Simulation summary

HSE06 + spin-orbit coupling gives holes in moganite (SiO2) (remark: The holes are so heavy that they may hop rather than move in bands, which the calculation assumes) a thermoelectric power (TEP) at 300 K with doping of 1e+18 per cubic centimetre of 760 uV/K, a thermoelectric power (TEP) at 300 K with doping of 1e+19 per cubic centimetre of 562 uV/K, a thermoelectric power (TEP) at 300 K with doping of 1e+20 per cubic centimetre of 366 uV/K and a thermoelectric power (TEP) at 300 K with doping of 1e+21 per cubic centimetre of 188 uV/K.
r²SCAN predicts that Ti2In5 in P4/mbm has a F_vib(50 K) of 24 meV atom⁻¹, a F_vib(100 K) of 19 meV atom⁻¹, a F_vib(200 K) of -4 meV atom⁻¹, a F_vib(298 K) of -39 meV atom⁻¹, a F_vib(600 K) of -189 meV atom⁻¹ and a F_vib(1000 K) of -449 meV atom⁻¹.
r²SCAN and r²SCAN+rVV10 predicts that SrAs in P-62m (remark: signs depend on the cell's orientation) has an EO coefficient r11 of 0.38 pm/V.
r²SCAN + spin-orbit coupling gives electrons in LaInPO in R-3m a (PF/τ)_max (300 K) of 12 ×10¹⁰ W/(m K² s), a (PF/τ)_max (600 K) of 28 ×10¹⁰ W/(m K² s) and a (PF/τ)_max (900 K) of 43 ×10¹⁰ W/(m K² s).